polar orthorhombic (Pca21) ZrO2 with La on 6.25% of the cation sites and Ta on 6.25% of the cation sites, (001) film at +2% biaxial strain, one quasi-random Zr28La2Ta2O64 cell, uniform polarization reversal through the tetragonal structure by LDA (remark: not checked against measurements; the tetragonal structure is distorted) => energy of the switched state referenced to the as-built state, dopants staying on the same sites -6.4 meV per formula unit, spontaneous polarisation along c, taken as half the switched charge 47.4 μC/cm2
polar orthorhombic HfO2 (space group Pca2_1) with 3.12% of the cations replaced by Sc and 1.56% of the anions replaced by H, stress-free, one quasi-random Hf31ScO63H cell, uniform polarization reversal with the polar and spacer layers swapping roles by LDA (remark: not checked against measurements) => energy of the switched state referenced to the as-built state, dopants staying on the same sites 9.6 meV per formula unit, spontaneous polarisation along c, taken as half the switched charge 56.1 μC/cm2